Calculations on Hf3Cu2Ge3 (Cmcm) with DFT (r2SCAN) yield a ΔEf of -0.56 eV/atom. Calculations on Ba2InBi3 (Pnma) with r2SCAN+rVV10 yield a ΔEf of -0.80 eV/atom.